First-principles data

Q: What does r2SCAN+D3(BJ) give for SnI4 (P-43m)?
A: The bulk modulus is 5 GPa.
When SnI4 (Pa-3) is measured, the bulk modulus is 7.9 GPa (298 K, isothermal).

Q: What does LAK give for iron(III) niobate (FeNbO4) (Cmmm, No. 65) ((010)-layered antiferromagnetic order)?
A: The magnetic moment is 0.0 μB/atom.